DFT results

Crystal & Case & Functional & Remark & Result \\
\hline
clean (110) surface of molybdenum & isopropanol adsorbed, 1.12 nm² cell, gas at 10 Pa & transition-state theory on rev-vdW-DF2//r²SCAN+rVV10 & this method missed its lab check on desorption & base-10 logarithm of the equilibrium fractional coverage of the intact adsorbate at 250 °C, without reactions -3.3 \\
amorphous SiO2 with 4.1×10¹⁴ OH/cm² & (ethylcyclopentadienyl)(pyrrolyl)ruthenium adsorbed on a full inhibitor layer of bis(dimethylamino)dimethylsilane (bound by SiMe2(NMe2)2 + H* → SiC4H12N* + C2H7N; 2.1 per nm²), 1.45 nm² cell, gas at 10 Pa & transition-state theory on optB88-vdW//r²SCAN+rVV10 & not checked against measurements; one patch of a glass that a learned potential made; the slab has a lower form; with estimated vibrations & base-10 logarithm of the equilibrium fractional coverage of the intact adsorbate at 250 °C, without reactions -5.6 \\
clean (110) surface of tungsten & tetrakis(dimethylamido)hafnium adsorbed on a full inhibitor layer of bis(dimethylamino)dimethylsilane (bound by SiMe2(NMe2)2 → SiC4H12N* + C2H6N*; 1.3 per nm²), 1.48 nm² cell, gas at 10 Pa & transition-state theory on optB88-vdW//r²SCAN+rVV10 & not checked against measurements; with estimated vibrations & base-10 logarithm of the equilibrium fractional coverage of the intact adsorbate at 250 °C, without reactions -7.2 \\
clean (0001) surface of ruthenium & tricarbonyl(trimethylenemethane)ruthenium adsorbed on a full inhibitor layer of 1,3-dimethylimidazol-2-ylidene (bound by IMe → C5H7N2* + ½ H2; 3.8 per nm²), less one molecule per cell,, 1.57 nm² cell, gas at 10 Pa & transition-state theory on optB88-vdW//r²SCAN+rVV10 & not checked against measurements; the adsorbed precursor has a lower state, perhaps behind a barrier; with estimated vibrations & base-10 logarithm of the equilibrium fractional coverage of the intact adsorbate at 250 °C, without reactions -5.1 \\
amorphous Si3N4 with surface densities of 4.3 NH2 and 4.3 NH per nm² & MoO2Cl2 adsorbed on a full inhibitor layer of benzoic acid (bound by PhCOOH + NH2* → C7H5O2* + NH3; 4.3 per nm²), 1.16 nm² cell, gas at 10 Pa & transition-state theory on rev-vdW-DF2//r²SCAN+rVV10 & not checked against measurements; one patch of a glass that a learned potential made; the slab has a lower form; with estimated vibrations & base-10 logarithm of the equilibrium fractional coverage of the intact adsorbate at 400 °C, without reactions -10.8 \\
amorphous Al2O3 with a surface F density of 7.2 nm⁻² & (dimethylamino)trimethylsilane adsorbed, 1.11 nm² cell, gas at 10 Pa & transition-state theory on optB88-vdW//r²SCAN+rVV10 & not checked against measurements; one patch of a glass that a learned potential made; the slab has a lower form & base-10 logarithm of the equilibrium fractional coverage of the intact adsorbate at 250 °C, without reactions 0.0 \\
amorphous TiO2 with 4.1×10¹⁴ OH/cm² & TiCl4 adsorbed on a full inhibitor layer of butanethiol (bound by BuSH + OH* → C4H9S* + H2O; 2.7 per nm²), 1.46 nm² cell, gas at 10 Pa & transition-state theory on optB88-vdW//r²SCAN+rVV10 & not checked against measurements; one patch of a glass that a learned potential made; with estimated vibrations & base-10 logarithm of the equilibrium fractional coverage of the intact adsorbate at 250 °C, without reactions 0.0 \\
bare Cu(111) & tetrakis(dimethylamido)hafnium adsorbed on a full inhibitor layer of butyl(dimethylamino)dimethylsilane (bound by SiMe2(nBu)(NMe2) → SiC8H20N* + ½ H2; 1.3 per nm²), 1.48 nm² cell, gas at 10 Pa & transition-state theory on r²SCAN+rVV10 & not checked against measurements; with estimated vibrations & base-10 logarithm of the equilibrium fractional coverage of the intact adsorbate at 250 °C, without reactions -7.6 \\
amorphous HfO2 with 6.7×10¹⁴ OH/cm² & methoxo(methyl)bis(methylcyclopentadienyl)hafnium adsorbed on a full inhibitor layer of butylphosphonic acid (bound by BuPO3H2 + OH* → PC4H10O3* + H2O; 3.3 per nm²), less one molecule per cell,, 1.19 nm² cell, gas at 10 Pa & transition-state theory on HSE06-D3(BJ)//r²SCAN+rVV10 & not checked against measurements; one patch of a glass that a learned potential made; with estimated vibrations & base-10 logarithm of the equilibrium fractional coverage of the intact adsorbate at 250 °C, without reactions -2.4 \\
clean TiN(100) surface & Mo(C6H6)2 adsorbed on a full inhibitor layer of butanethiol (bound by BuSH → C4H9S* + ½ H2; 5.6 per nm²), less one molecule per cell,, 1.78 nm² cell, gas at 10 Pa & transition-state theory on optB88-vdW//r²SCAN+rVV10 & not checked against measurements; a structure isn't fully relaxed; the reference layer relaxed to a lower form; with estimated vibrations & base-10 logarithm of the equilibrium fractional coverage of the intact adsorbate at 250 °C, without reactions -5.8 \\